Zn<sub>2</sub>Ge<sub>2</sub>C<sub>3</sub> (R3m) by DFT (PBEsol) → cell length a 3.337 Å, unit cell dimension c 26.37 Å, density 6.112 g/cm³, average nearest-neighbor distance 1.982 Å
FeB-type TiSi (Pnma), +3% biaxial strain in the (100) plane by DFT (PBEsol) → mean atomic volume 15.0 Å^3/atom
Si<sub>2</sub>COS (Cc), -2.4% strain along the [010] axis, no transverse cell relaxation by DFT (PBEsol) (remark: doubtful) → effective mass of electrons 0.64 mₑ
Nb8C3N5 (Pmmm), +1% biaxial strain in the (001) plane by DFT (PBE) (remark: doubtful) → E(ε) − E(0) 2.802 meV/atom
WInO<sub>3</sub> (Pm-3m), under uniaxial strain of -1.5% in the [001] direction by DFT (PBE) (remark: doubtful) → N(E) within ~0.2 eV of E<sub>F</sub> 0.241 states/eV per atom
Fe<sub>2</sub>ReYSi<sub>2</sub> (Cmmm) by SCAN → N(E) within ~0.2 eV of E<sub>F</sub> 0.557 states/eV per atom, degree of spin polarisation around E<sub>F</sub> -19.99 %, maximum atom-resolved spin moment 2.035 μB
Hg<sub>2</sub>SrAs<sub>2</sub> (I4/mmm) by DFT (PBE) → calculated E<sub>gap</sub> 0.00 eV
CaPI (Fmmm) by DFT (PBE) → mean atomic volume 31.2 Å^3/atom
HfCo<sub>2</sub>Si<sub>2</sub> (I4/mmm) by DFT (PBE) → cell length a 3.735 Å, unit cell dimension c 9.639 Å, density 8.706 g/cm³, average nearest-neighbor distance 2.373 Å, d<sub>min</sub>(Hf–first shell) 2.887 Å, largest Hf–ligand distance in the first coordination shell 3.049 Å
MnPtCu (P3m1) by DFT (PBEsol) (remark: not the ground state) → density 12.96 g/cm³, average nearest-neighbor distance 2.586 Å, cell length a 2.703 Å, unit cell dimension c 6.351 Å, mean Mn-site bond distance (CN = 12) 2.654 Å
InY<sub>3</sub>N<sub>4</sub> (R-3m) by B3LYP → calculated minimum direct band gap 2.937 eV
AlB2-type MgB<sub>2</sub>, under uniaxial strain of +4.5% in the [1-100] direction by PBE+D4 → N(E<sub>F</sub>) 0.228 states/eV per atom, average Fermi velocity 8.558 10⁵ m/s, E(ε) − E(0) 23.67 meV/atom, axial stress under uniaxial loading (tensile positive) 17.64 GPa
ordered BaZr<sub>0.5</sub>Ti<sub>0.5</sub>O<sub>3</sub> (P4mm) by r2SCAN meta-GGA → mean atomic volume 13.9 Å^3/atom
Ga<sub>4</sub>Y<sub>3</sub>N<sub>7</sub> (C2/m) by DFT (PBEsol) → mean atomic volume 11.9 Å^3/atom
ordered W<sub>0.5</sub>Mo<sub>0.5</sub> (Pmm2), under uniaxial strain of +1.2% in the [010] direction by PET-OMAD-S (machine-learned potential) → mean atomic volume 15.6 Å^3/atom
Sn<sub>2</sub>Cu<sub>2</sub>AuAg<sub>3</sub> (Pm), +3% (010) biaxial strain by PET-MAD-S 1.6 (machine-learned potential) → mean atomic volume 17.9 Å^3/atom